When monoclinic ordered Hf$_{0.5}$Zr$_{0.5}$O$_2$ (P2$_1$/m, no. 11) is calculated with PBEsol, the mean distance between the zirconium site and the 5 closest atoms is 2.035 Å. We ran PBEsol on Sn2ZrTiO6 (I4mm) (remark: doubtful) and found that its mean distance between the zirconium site and the 5 closest atoms is 2.039 Å.